Relaxed structures from a DFT study of these cases:
- GaCl3 adsorbed on a full inhibitor layer of (dimethylamino)trimethylsilane (bound by SiMe3(NMe2) + H* → SiC3H9* + C2H7N; 2.8 per nm²) on amorphous SiO2 with 4.1 OH per nm²
- the reaction O-H* + GaCl3 → O-GaCl2* + HCl at a full inhibitor layer of (dimethylamino)trimethylsilane (bound by SiMe3(NMe2) + H* → SiC3H9* + C2H7N; 2.8 per nm²) on amorphous SiO2 with 4.1 OH per nm²
- the reaction O-[C3H9Si]* + GaCl3 → O-GaCl2* + [C3H9Si]Cl at a full inhibitor layer of (dimethylamino)trimethylsilane (bound by SiMe3(NMe2) + H* → SiC3H9* + C2H7N; 2.8 per nm²) on amorphous SiO2 with 4.1 OH per nm²
- GaCl3 adsorbed on a full inhibitor layer of (dimethylamino)trimethylsilane (bound by SiMe3(NMe2) + H* → SiC3H9* + C2H7N; 2.8 per nm²), less one molecule per cell, on amorphous SiO2 with 4.1 OH per nm²
- the reaction O-H* + GaCl3 → O-GaCl2* + HCl at a full inhibitor layer of (dimethylamino)trimethylsilane (bound by SiMe3(NMe2) + H* → SiC3H9* + C2H7N; 2.8 per nm²), less one molecule per cell, on amorphous SiO2 with 4.1 OH per nm²
- the reaction O-[C3H9Si]* + GaCl3 → O-GaCl2* + [C3H9Si]Cl at a full inhibitor layer of (dimethylamino)trimethylsilane (bound by SiMe3(NMe2) + H* → SiC3H9* + C2H7N; 2.8 per nm²), less one molecule per cell, on amorphous SiO2 with 4.1 OH per nm²

They can include metastable forms and reference structures, such as a clean host or a free molecule. Learned potentials proposed many of the starting structures, and made any amorphous part.

A slab (C12Cl3GaH44O60Si33), relaxed in r2SCAN+rVV10 with the first 34 atoms held:
153
Lattice="12.0481 0 0 -0.1842 12.0409 0 0 0 27.5" pbc="T T F"
H 6.495 8.504 6
H 1.397 2.37 6.221
H 5.891 4.253 6.189
H 11.44 11.547 6.235
O 0.269 11.591 6.618
O 0.771 2.226 6.933
O 8.161 3.645 7.092
H 10.633 4.226 7.212
Si 6.606 3.958 7.436
Si 6.571 8.685 7.449
Si 0.771 0.764 7.654
O 7.192 10.182 7.743
H 2.94 4.14 7.884
Si 9.444 3.98 8.027
O 5.941 2.668 8.148
O 7.549 7.546 8.092
O 5.076 8.57 8.086
O 2.237 0.405 8.21
O 6.488 5.182 8.481
O 9.145 0.083 8.704
O 11.695 0.874 8.784
O 9.067 5.368 8.81
O 3.884 10.753 8.875
O 9.703 2.679 8.951
Si 7.654 6.183 8.968
Si 7.948 10.878 9
Si 3.326 0.06 9.347
Si 10.2 1.178 9.301
Si 4.285 9.267 9.312
O 8.806 9.659 9.647
O 2.968 8.441 9.835
O 6.863 11.426 10.101
O 5.329 9.28 10.562
O 2.308 11.819 10.685
Si 3.012 4.291 9.326
O 3.028 5.888 9.463
O 4.478 1.159 9.665
Si 5.367 2.515 9.668
O 4.375 3.737 9.992
O 1.79 3.582 10.127
O 7.325 6.434 10.53
Si 2.86 7.019 10.572
O 6.54 2.646 10.798
O 10.338 1.095 10.906
Si 9.201 9.494 11.209
O 1.417 6.767 11.276
O 10.671 10.071 11.444
O 11.774 3.231 11.616
O 4.137 7.038 11.586
Si 1.344 3.299 11.662
O 9.043 7.972 11.687
Si 7.101 11.48 11.723
O 9.069 3.174 11.762
Si 10.468 2.341 11.948
Si 4.986 8.398 11.92
Si 7.623 2.461 11.994
Si 7.711 7.083 11.951
Si 1.979 0.303 12.11
O 7.91 0.874 12.068
O 8.175 10.356 12.105
O 2.034 1.928 12.209
O 0.264 11.921 12.301
O 6.432 7.962 12.502
O 1.819 4.552 12.605
Si 1.219 6.063 12.731
Si 11.418 10.661 12.743
O 5.889 11.259 12.784
O 4.017 9.246 12.9
O 8.08 6.02 13.099
O 0.332 9.433 13.176
O 2.662 11.573 13.229
O 11.775 5.93 13.351
O 10.667 1.813 13.455
O 7.165 2.851 13.505
O 1.908 7.173 13.716
Si 3.299 10.264 13.938
O 10.392 11.234 13.873
Si 1.076 8.486 14.252
Si 5.842 11.362 14.428
Si 10.253 0.668 14.525
H 7.614 8.643 14.556
Si 8.369 6.448 14.656
O 8.687 0.96 14.848
Si 7.361 1.904 14.829
O 8.318 8.049 14.841
O 6.119 0.872 14.853
Si 11.439 6.319 14.913
O 2.228 9.455 14.854
O 4.403 10.839 14.941
O 9.877 6.076 15.101
O 11.923 7.881 15.161
O 6.921 10.424 15.177
H 2.075 0.876 15.25
H 7.24 4.727 15.573
O 7.311 5.694 15.614
O 11.045 0.809 15.902
H 1.545 2.376 16.006
O 0.258 5.477 15.985
O 7.298 2.862 16.124
H -0.118 10.166 16.125
C 1.764 1.322 16.198
H 4.997 3.826 16.402
H 2.834 6.883 16.398
H 4.923 5.586 16.57
H 5.168 8.371 16.683
H 9.291 9.519 16.765
Si 6.919 10.101 16.838
Si 0.267 0.47 16.91
H 2.622 1.264 16.875
H 3.495 4.594 16.925
H 6.741 7.584 16.914
C 4.583 4.642 16.997
C 0.268 10.661 17.016
H 1.909 8.181 17.147
H 1.31 10.366 17.148
Cl 10.223 3.732 17.206
C 6.137 8.447 17.186
C 2.234 7.147 17.27
H 9.082 11.21 17.253
H 6.176 0.329 17.406
C 8.691 10.198 17.375
Si 0.759 6.019 17.486
H 4.764 11.103 17.487
Ga 8.316 2.921 17.613
H 11.15 7.843 17.743
C 5.809 11.337 17.698
H 1.603 3.703 17.919
H 11.74 10.28 17.862
H 2.89 7.119 18.143
C 11.435 6.963 18.322
H 5.942 8.405 18.263
H 8.807 9.92 18.425
C 1.2 4.524 18.514
H 10.55 6.341 18.467
C 11.951 1.042 18.639
H 11.825 2.115 18.74
H 5.171 1.979 18.766
Si 5.1 4.45 18.755
Cl 7.265 4.737 18.76
H 5.966 11.272 18.778
H 11.044 0.56 19.011
H 0.316 4.15 19.029
Cl 8.213 1.397 19.103
H 0.731 0.728 19.284
H 1.934 4.785 19.278
H 11.77 7.311 19.305
C 4.786 2.758 19.427
H 3.704 2.618 19.51
H 4.945 6.778 19.547
C 4.648 5.805 19.94
H 3.574 5.828 20.13
H 5.227 2.615 20.414
H 5.154 5.649 20.896

A slab (C9Cl2GaH35O60Si32), relaxed in r2SCAN+rVV10 with the first 34 atoms held:
139
Lattice="12.0481 0 0 -0.1842 12.0409 0 0 0 27.5" pbc="T T F"
H 6.495 8.504 6
H 1.397 2.37 6.221
H 5.891 4.253 6.189
H 11.44 11.547 6.235
O 0.269 11.591 6.618
O 0.771 2.226 6.933
O 8.161 3.645 7.092
H 10.633 4.226 7.212
Si 6.606 3.958 7.436
Si 6.571 8.685 7.449
Si 0.771 0.764 7.654
O 7.192 10.182 7.743
H 2.94 4.14 7.884
Si 9.444 3.98 8.027
O 5.941 2.668 8.148
O 7.549 7.546 8.092
O 5.076 8.57 8.086
O 2.237 0.405 8.21
O 6.488 5.182 8.481
O 9.145 0.083 8.704
O 11.695 0.874 8.784
O 9.067 5.368 8.81
O 3.884 10.753 8.875
O 9.703 2.679 8.951
Si 7.654 6.183 8.968
Si 7.948 10.878 9
Si 3.326 0.06 9.347
Si 10.2 1.178 9.301
Si 4.285 9.267 9.312
O 8.806 9.659 9.647
O 2.968 8.441 9.835
O 6.863 11.426 10.101
O 5.329 9.28 10.562
O 2.308 11.819 10.685
Si 2.994 4.292 9.328
O 2.991 5.887 9.48
O 4.479 1.164 9.669
Si 5.363 2.527 9.674
O 4.365 3.747 9.985
O 1.781 3.567 10.128
O 7.32 6.462 10.52
Si 2.849 7.024 10.588
O 6.521 2.701 10.824
O 10.321 1.084 10.905
Si 9.24 9.523 11.195
O 1.417 6.781 11.319
O 10.732 10.045 11.393
O 11.763 3.22 11.614
O 4.145 7.039 11.582
Si 1.334 3.287 11.665
O 9.052 8.009 11.699
Si 7.104 11.476 11.727
O 9.065 3.168 11.789
Si 7.716 7.129 11.919
Si 4.978 8.406 11.925
Si 10.464 2.322 11.952
Si 7.606 2.478 12.017
Si 2.007 0.295 12.125
O 7.847 0.895 12.055
O 8.244 10.411 12.091
O 2.028 1.92 12.214
O 0.305 11.874 12.315
O 6.435 7.971 12.508
O 1.804 4.543 12.606
Si 11.468 10.599 12.719
Si 1.214 6.054 12.766
O 5.926 11.186 12.808
O 4.001 9.233 12.907
O 8.131 6.032 13.027
O 0.344 9.347 13.155
O 2.711 11.583 13.242
O 10.686 1.759 13.437
O 11.772 5.917 13.403
O 7.197 2.858 13.566
O 1.918 7.141 13.763
O 10.429 11.145 13.837
Si 3.311 10.261 13.964
Si 1.085 8.458 14.286
Si 10.263 0.578 14.471
H 7.134 4.518 14.522
Si 5.882 11.313 14.459
Si 8.374 6.331 14.603
O 8.679 0.79 14.693
H 7.373 8.422 14.687
O 6.137 0.835 14.845
Si 7.428 1.809 14.86
O 2.209 9.471 14.864
Si 11.446 6.291 14.976
O 4.44 10.786 14.966
O 9.857 6.05 15.132
O 8.023 7.815 15.061
O 7.323 5.183 15.223
O -0.118 7.857 15.206
O 6.971 10.388 15.207
H 2.016 0.979 15.388
O 11.023 0.738 15.851
H 1.393 2.528 15.964
O 0.201 5.413 16.05
O 7.589 2.649 16.192
C 1.65 1.512 16.271
H 3.042 6.496 16.26
H 0.048 10.246 16.45
H 9.399 9.202 16.631
Ga 7.052 4.191 16.929
H 2.252 7.954 16.885
Si 7.136 10.183 16.886
Si 0.177 0.625 16.981
H 2.483 1.569 16.976
H 5.083 8.813 16.984
C 2.474 6.907 17.097
H 6.509 7.77 17.104
H 9.469 10.917 17.062
C 8.943 9.978 17.246
Cl 4.957 4.279 17.316
C 0.384 10.863 17.286
C 6.089 8.73 17.403
H 1.456 10.697 17.411
Si 0.944 5.915 17.482
H 5.456 11.921 17.528
H 7.275 0.55 17.554
C 6.499 11.698 17.764
H 2.067 3.743 17.9
H 11.464 7.834 17.873
H 3.137 6.891 17.967
H -0.125 10.491 18.177
H 11.066 2.362 18.307
Cl 8.381 5.127 18.297
H 9.092 9.713 18.296
C 11.779 6.954 18.439
C 11.5 1.382 18.516
C 1.406 4.409 18.455
H 5.988 8.72 18.491
H 10.888 6.384 18.708
H 0.528 3.845 18.767
H 6.557 11.513 18.841
H 10.696 0.739 18.882
H 0.184 1.49 19.318
H 1.94 4.723 19.356
H 0.194 7.307 19.364

A slab (C9Cl3GaH36O60Si32), relaxed in r2SCAN+rVV10 with the first 34 atoms held:
141
Lattice="12.0481 0 0 -0.1842 12.0409 0 0 0 27.5" pbc="T T F"
H 6.495 8.504 6
H 1.397 2.37 6.221
H 5.891 4.253 6.189
H 11.44 11.547 6.235
O 0.269 11.591 6.618
O 0.771 2.226 6.933
O 8.161 3.645 7.092
H 10.633 4.226 7.212
Si 6.606 3.958 7.436
Si 6.571 8.685 7.449
Si 0.771 0.764 7.654
O 7.192 10.182 7.743
H 2.94 4.14 7.884
Si 9.444 3.98 8.027
O 5.941 2.668 8.148
O 7.549 7.546 8.092
O 5.076 8.57 8.086
O 2.237 0.405 8.21
O 6.488 5.182 8.481
O 9.145 0.083 8.704
O 11.695 0.874 8.784
O 9.067 5.368 8.81
O 3.884 10.753 8.875
O 9.703 2.679 8.951
Si 7.654 6.183 8.968
Si 7.948 10.878 9
Si 3.326 0.06 9.347
Si 10.2 1.178 9.301
Si 4.285 9.267 9.312
O 8.806 9.659 9.647
O 2.968 8.441 9.835
O 6.863 11.426 10.101
O 5.329 9.28 10.562
O 2.308 11.819 10.685
Si 3.011 4.299 9.329
O 3.017 5.895 9.465
O 4.471 1.163 9.662
Si 5.359 2.517 9.659
O 4.376 3.744 9.989
O 1.799 3.603 10.152
O 7.278 6.456 10.509
Si 2.851 7.022 10.578
O 6.547 2.644 10.761
O 10.342 1.095 10.907
Si 9.205 9.485 11.217
O 1.408 6.779 11.287
O 10.679 10.021 11.533
O 11.742 3.267 11.562
O 4.133 7.04 11.587
Si 1.309 3.313 11.671
O 9.005 7.961 11.698
Si 7.11 11.485 11.721
O 9.054 3.183 11.759
Si 10.459 2.359 11.929
Si 7.665 7.082 11.93
Si 4.974 8.405 11.919
Si 7.607 2.466 11.97
Si 1.998 0.289 12.13
O 7.91 0.884 12.06
O 8.189 10.366 12.097
O 1.975 1.922 12.209
O 0.313 11.829 12.374
O 6.413 7.964 12.527
O 1.72 4.57 12.647
Si 1.191 6.11 12.757
O 5.913 11.248 12.788
O 4.012 9.253 12.891
Si 11.386 10.644 12.85
O 7.971 5.941 13.023
O 2.749 11.604 13.233
O 10.713 1.862 13.434
O 7.079 2.88 13.443
O 11.73 6.08 13.381
O 0.2 9.386 13.413
O 1.942 7.203 13.709
O 10.347 11.319 13.914
Si 3.369 10.292 13.957
Si 1.158 8.487 14.366
Si 5.93 11.352 14.437
Si 10.23 0.778 14.541
Si 8.313 6.183 14.592
O 9.67 7.088 14.653
O 6.103 0.874 14.835
H 1.611 1.207 14.801
O 8.674 1.153 14.816
Si 7.281 1.971 14.793
H 4.231 3.265 14.788
H 5.073 4.821 14.767
Si 11.194 6.624 14.827
H 6.588 7.56 14.82
O 2.3 9.492 14.881
O 4.515 10.777 14.959
O 7.105 10.527 15.15
O 7.067 6.898 15.33
C 4.558 4.102 15.41
O 8.748 4.832 15.37
O 0.126 7.772 15.406
H 8.106 4.177 15.744
H 3.664 4.589 15.807
O 10.996 0.956 15.927
C 1.751 1.301 15.879
H 10.315 4.921 15.899
O 11.194 5.403 15.96
H -0.112 10.274 15.982
H 2.7 0.825 16.132
H 1.839 2.368 16.102
O 7.091 2.956 16.064
H 9.68 9.484 16.192
Si 0.313 0.559 16.802
Si 5.656 3.529 16.799
Si 7.408 10.263 16.792
H 8.714 8.165 16.86
C 8.932 9.228 16.944
C 0.194 10.747 16.914
H 5.68 8.486 17.005
H 4.74 1.25 17.164
H 1.19 10.384 17.173
H 8.792 0.339 17.356
H 6.606 5.746 17.394
H 7.046 0.548 17.518
C 5.931 9.407 17.536
H 5.045 10.044 17.547
H 11.553 10.392 17.682
C 7.683 11.887 17.661
C 4.878 2.148 17.768
Cl 1.67 4.687 17.834
C 6.188 4.894 17.93
Ga 11.697 5.404 17.91
H 9.38 9.388 17.927
H 3.893 2.469 18.118
C 0.187 1.218 18.527
Cl 10.13 4.063 18.513
H 5.323 5.252 18.496
H 5.474 1.889 18.646
H 0.281 2.3 18.588
H 6.932 4.538 18.647
H 6.159 9.131 18.57
Cl 11.507 7.392 18.651
H 7.754 11.689 18.735
H 11.29 0.931 18.993
H 0.995 0.778 19.121

A slab (C9Cl3GaH36O60Si32), relaxed in r2SCAN+rVV10 with the first 34 atoms held:
141
Lattice="12.0481 0 0 -0.1842 12.0409 0 0 0 27.5" pbc="T T F"
H 6.495 8.504 6
H 1.397 2.37 6.221
H 5.891 4.253 6.189
H 11.44 11.547 6.235
O 0.269 11.591 6.618
O 0.771 2.226 6.933
O 8.161 3.645 7.092
H 10.633 4.226 7.212
Si 6.606 3.958 7.436
Si 6.571 8.685 7.449
Si 0.771 0.764 7.654
O 7.192 10.182 7.743
H 2.94 4.14 7.884
Si 9.444 3.98 8.027
O 5.941 2.668 8.148
O 7.549 7.546 8.092
O 5.076 8.57 8.086
O 2.237 0.405 8.21
O 6.488 5.182 8.481
O 9.145 0.083 8.704
O 11.695 0.874 8.784
O 9.067 5.368 8.81
O 3.884 10.753 8.875
O 9.703 2.679 8.951
Si 7.654 6.183 8.968
Si 7.948 10.878 9
Si 3.326 0.06 9.347
Si 10.2 1.178 9.301
Si 4.285 9.267 9.312
O 8.806 9.659 9.647
O 2.968 8.441 9.835
O 6.863 11.426 10.101
O 5.329 9.28 10.562
O 2.308 11.819 10.685
Si 3.01 4.303 9.333
O 3.008 5.898 9.482
O 4.47 1.165 9.662
Si 5.359 2.518 9.66
O 4.377 3.747 9.987
O 1.799 3.609 10.158
O 7.284 6.448 10.514
Si 2.844 7.029 10.592
O 6.545 2.642 10.767
O 10.349 1.094 10.904
Si 9.212 9.476 11.209
O 1.408 6.789 11.319
O 10.702 9.989 11.483
O 11.744 3.275 11.573
O 4.127 7.051 11.601
O 9.064 3.184 11.739
Si 1.311 3.324 11.679
O 9.007 7.956 11.698
Si 7.122 11.483 11.719
Si 10.465 2.358 11.925
Si 7.668 7.078 11.936
Si 4.975 8.413 11.924
Si 7.621 2.465 11.963
Si 1.993 0.302 12.126
O 7.924 0.883 12.056
O 8.203 10.365 12.09
O 1.976 1.933 12.214
O 0.306 11.839 12.343
O 6.413 7.961 12.528
O 1.724 4.576 12.66
Si 1.205 6.118 12.793
Si 11.403 10.626 12.795
O 5.921 11.254 12.783
O 4.017 9.279 12.889
O 7.99 5.949 13.041
O 2.736 11.634 13.248
O 10.707 1.842 13.424
O 7.125 2.879 13.447
O 0.254 9.393 13.352
O 11.758 6.079 13.455
O 1.959 7.213 13.74
O 10.316 11.27 13.822
Si 3.375 10.321 13.953
Si 1.18 8.521 14.356
Si 5.936 11.363 14.431
Si 10.245 0.711 14.492
Si 8.35 6.206 14.606
H 4.395 3.453 14.681
H 5.342 4.944 14.655
O 9.692 7.132 14.665
O 6.128 0.886 14.826
O 8.703 1.114 14.829
Si 7.324 1.961 14.79
H 6.631 7.597 14.837
Si 11.216 6.69 14.87
O 2.312 9.523 14.884
O 4.514 10.813 14.958
O 7.09 10.512 15.14
C 4.757 4.282 15.297
O 7.114 6.935 15.343
O 8.807 4.878 15.411
O 0.123 7.877 15.41
H 3.885 4.837 15.648
H 8.174 4.185 15.721
O 11.087 0.777 15.826
O 7.162 2.954 16.06
H 10.41 5.049 16.117
O 11.253 5.571 16.107
H 1.914 1.962 16.322
H 9.82 10.22 16.373
H 9.171 8.591 16.537
H 1.514 11.167 16.483
H 0.59 3.073 16.667
Si 5.747 3.639 16.735
Si 7.392 10.286 16.787
C 9.103 9.607 16.923
H 4.496 1.508 17.049
C 1.117 2.192 17.036
H 6.096 8.166 17.086
Si 12.013 0.745 17.2
H 0.117 10.317 17.161
H 8.194 0.605 17.347
C 0.749 11.204 17.259
H 6.916 5.731 17.428
H 5.095 9.597 17.385
Cl 2.097 5.677 17.523
C 6.092 9.169 17.511
H 6.462 0.314 17.559
C 4.79 2.356 17.67
C 7.27 11.917 17.675
C 6.354 4.934 17.913
H 1.582 2.464 17.984
H 3.876 2.832 18.035
Ga 0.006 5.849 17.958
H 9.415 9.58 17.968
H 1.263 11.12 18.221
H 5.5 5.395 18.417
H 5.341 1.989 18.537
H 10.126 1.612 18.567
H 6.272 9.068 18.586
C 10.863 0.815 18.656
H 6.987 4.48 18.679
Cl 11.472 7.77 18.673
H 7.425 11.748 18.744
H 10.146 11.906 18.755
Cl 11.007 4.25 18.922
H 11.421 0.982 19.581

A slab (C9H36O60Si32), relaxed in r2SCAN+rVV10 with the first 34 atoms held:
137
Lattice="12.0481 0 0 -0.1842 12.0409 0 0 0 27.5" pbc="T T F"
H 6.495 8.504 6
H 1.397 2.37 6.221
H 5.891 4.253 6.189
H 11.44 11.547 6.235
O 0.269 11.591 6.618
O 0.771 2.226 6.933
O 8.161 3.645 7.092
H 10.633 4.226 7.212
Si 6.606 3.958 7.436
Si 6.571 8.685 7.449
Si 0.771 0.764 7.654
O 7.192 10.182 7.743
H 2.94 4.14 7.884
Si 9.444 3.98 8.027
O 5.941 2.668 8.148
O 7.549 7.546 8.092
O 5.076 8.57 8.086
O 2.237 0.405 8.21
O 6.488 5.182 8.481
O 9.145 0.083 8.704
O 11.695 0.874 8.784
O 9.067 5.368 8.81
O 3.884 10.753 8.875
O 9.703 2.679 8.951
Si 7.654 6.183 8.968
Si 7.948 10.878 9
Si 3.326 0.06 9.347
Si 10.2 1.178 9.301
Si 4.285 9.267 9.312
O 8.806 9.659 9.647
O 2.968 8.441 9.835
O 6.863 11.426 10.101
O 5.329 9.28 10.562
O 2.308 11.819 10.685
Si 3.013 4.302 9.327
O 3.041 5.898 9.451
O 4.472 1.16 9.661
Si 5.356 2.515 9.656
O 4.373 3.74 9.991
O 1.795 3.616 10.148
O 7.289 6.452 10.516
Si 2.86 7.019 10.568
O 6.543 2.64 10.757
O 10.337 1.099 10.908
Si 9.211 9.48 11.212
O 1.413 6.774 11.258
O 10.691 10.015 11.504
O 11.738 3.275 11.555
O 4.139 7.037 11.583
O 9.042 3.186 11.747
Si 1.306 3.325 11.668
O 9.007 7.962 11.703
Si 7.113 11.476 11.72
Si 10.452 2.373 11.917
Si 7.671 7.078 11.942
Si 4.971 8.405 11.918
Si 7.6 2.464 11.964
Si 1.995 0.293 12.13
O 7.898 0.881 12.07
O 8.201 10.368 12.092
O 1.971 1.928 12.199
O 0.31 11.832 12.373
O 6.41 7.962 12.53
O 1.716 4.582 12.641
Si 1.183 6.129 12.735
Si 11.378 10.641 12.83
O 5.915 11.218 12.782
O 3.991 9.256 12.877
O 7.984 5.951 13.046
O 11.725 6.135 13.331
O 2.741 11.621 13.255
O 10.692 1.878 13.425
O 7.065 2.879 13.437
O 0.181 9.397 13.421
O 1.945 7.221 13.684
O 10.299 11.319 13.851
Si 3.353 10.285 13.955
Si 1.133 8.48 14.363
Si 5.926 11.328 14.428
Si 10.205 0.765 14.495
Si 8.347 6.167 14.621
H 4.21 3.498 14.689
H 5.203 4.96 14.744
O 9.712 7.039 14.715
O 6.078 0.856 14.804
O 8.658 1.153 14.82
Si 7.253 1.955 14.775
H 6.636 7.569 14.806
H 1.857 1.806 14.911
Si 11.241 6.539 14.857
O 2.272 9.5 14.881
O 4.52 10.737 14.956
O 7.123 10.541 15.147
H 0.798 3.196 15.214
C 4.602 4.277 15.349
O 7.113 6.93 15.347
O 8.713 4.802 15.397
O 0.134 7.756 15.414
C 1.366 2.394 15.691
H 8.036 4.167 15.715
H 3.747 4.84 15.733
O 11.007 0.868 15.865
H 10.558 4.783 15.931
O 11.384 5.29 15.87
O 7.023 2.921 16.056
H 2.15 2.864 16.287
H 9.285 8.621 16.326
H 9.972 10.243 16.367
H 1.296 11.245 16.485
Si 5.607 3.56 16.739
Si 0.268 1.344 16.763
C 9.234 9.584 16.829
Si 7.539 10.323 16.764
H 4.391 1.401 16.952
H 6.187 8.26 17.119
H 8.562 0.563 17.348
C 0.96 11.849 17.331
H 6.713 5.661 17.445
H 6.807 0.466 17.54
H 5.256 9.718 17.49
C 4.68 2.211 17.625
C 6.241 9.253 17.564
C 7.558 11.958 17.662
H 2.027 0.059 17.924
H 11.2 3.248 17.887
C 6.188 4.845 17.943
H 9.528 9.439 17.873
H 0.31 11.223 17.948
H 3.768 2.628 18.06
C 11.658 2.31 18.208
H 5.267 1.791 18.444
H 5.336 5.279 18.472
H 6.471 9.128 18.626
H 6.855 4.407 18.69
H 7.679 11.76 18.732
H 10.908 1.733 18.754
H 0.41 2.562 18.908

A slab (C9H36O60Si32), relaxed in r2SCAN+rVV10 with the first 34 atoms held:
137
Lattice="12.0481 0 0 -0.1842 12.0409 0 0 0 27.5" pbc="T T F"
H 6.495 8.504 6
H 1.397 2.37 6.221
H 5.891 4.253 6.189
H 11.44 11.547 6.235
O 0.269 11.591 6.618
O 0.771 2.226 6.933
O 8.161 3.645 7.092
H 10.633 4.226 7.212
Si 6.606 3.958 7.436
Si 6.571 8.685 7.449
Si 0.771 0.764 7.654
O 7.192 10.182 7.743
H 2.94 4.14 7.884
Si 9.444 3.98 8.027
O 5.941 2.668 8.148
O 7.549 7.546 8.092
O 5.076 8.57 8.086
O 2.237 0.405 8.21
O 6.488 5.182 8.481
O 9.145 0.083 8.704
O 11.695 0.874 8.784
O 9.067 5.368 8.81
O 3.884 10.753 8.875
O 9.703 2.679 8.951
Si 7.654 6.183 8.968
Si 7.948 10.878 9
Si 3.326 0.06 9.347
Si 10.2 1.178 9.301
Si 4.285 9.267 9.312
O 8.806 9.659 9.647
O 2.968 8.441 9.835
O 6.863 11.426 10.101
O 5.329 9.28 10.562
O 2.308 11.819 10.685
Si 3.013 4.303 9.329
O 3.036 5.898 9.459
O 4.472 1.161 9.661
Si 5.357 2.515 9.657
O 4.375 3.74 9.991
O 1.797 3.615 10.153
O 7.29 6.451 10.516
Si 2.859 7.022 10.574
O 6.543 2.635 10.762
O 10.34 1.097 10.907
Si 9.217 9.474 11.207
O 1.415 6.78 11.272
O 10.702 10.004 11.479
O 11.741 3.273 11.563
O 4.14 7.041 11.586
O 9.047 3.183 11.743
Si 1.309 3.328 11.674
O 9.011 7.957 11.701
Si 7.119 11.471 11.719
Si 10.455 2.369 11.918
Si 7.673 7.078 11.943
Si 4.972 8.409 11.922
Si 7.607 2.459 11.966
Si 1.997 0.297 12.13
O 7.904 0.876 12.075
O 8.208 10.363 12.087
O 1.974 1.932 12.207
O 0.31 11.836 12.366
O 6.413 7.964 12.53
O 1.718 4.586 12.646
Si 1.189 6.134 12.75
Si 11.386 10.632 12.805
O 5.922 11.208 12.782
O 3.993 9.26 12.882
O 7.986 5.952 13.048
O 2.746 11.629 13.254
O 10.69 1.865 13.424
O 7.088 2.873 13.444
O 11.733 6.134 13.353
O 0.202 9.395 13.389
O 1.951 7.225 13.7
O 10.281 11.293 13.807
Si 3.355 10.294 13.958
Si 1.139 8.495 14.361
Si 5.935 11.322 14.427
Si 10.218 0.729 14.477
H 4.267 3.494 14.618
Si 8.352 6.167 14.623
H 5.233 4.973 14.711
O 9.711 7.048 14.714
O 6.103 0.849 14.802
O 8.685 1.146 14.846
Si 7.278 1.948 14.78
H 6.635 7.561 14.812
Si 11.243 6.564 14.871
O 2.269 9.52 14.887
O 4.524 10.746 14.957
H 0.693 3.223 15.061
O 7.126 10.528 15.149
H 1.877 1.909 15.193
C 4.63 4.273 15.295
O 8.725 4.803 15.398
O 7.114 6.921 15.351
O 0.127 7.794 15.411
H 8.047 4.17 15.717
H 3.756 4.817 15.664
O 11.084 0.756 15.814
C 1.225 2.578 15.763
O 11.401 5.346 15.915
H 10.593 4.817 15.991
O 7.038 2.913 16.061
H 9.299 8.65 16.302
H 1.861 3.224 16.372
H 9.97 10.275 16.44
Si 5.603 3.554 16.707
Si 0.046 1.602 16.82
C 9.226 9.587 16.85
Si 7.525 10.31 16.771
H 4.384 1.394 16.882
H 6.171 8.243 17.104
H 1.353 11.709 17.19
H 10.216 3.141 17.307
H 8.511 0.562 17.359
H 6.69 5.656 17.441
H 5.242 9.702 17.487
H 6.758 0.437 17.554
C 4.643 2.21 17.561
C 6.227 9.232 17.558
C 7.517 11.943 17.673
C 0.955 0.335 17.831
H 3.71 2.633 17.943
C 11.014 2.677 17.894
C 6.161 4.834 17.927
H 9.494 9.395 17.893
H 5.187 1.797 18.412
H 11.578 3.478 18.377
H 5.299 5.261 18.447
H 0.076 11.761 18.408
H 1.647 0.808 18.533
H 6.456 9.099 18.619
H 10.53 2.083 18.673
H 6.82 4.393 18.68
H 7.644 11.745 18.742
